DFT results

Bi2In4S9 (P21/m)
functional: r²SCAN+rVV10
energy of a vacancy of S in a face: 1.02 eV

Tl₂S (R3, #146)
functional: r²SCAN+rVV10
energy of a vacancy of S in a face: 2.11 eV

I-Cu₂MoS₄
functional: r²SCAN+rVV10
energy of a vacancy of S in a face: 2.99 eV

1T-PtS2 (P-3m1)
functional: r²SCAN+rVV10
energy of a vacancy of S in a face: 2.01 eV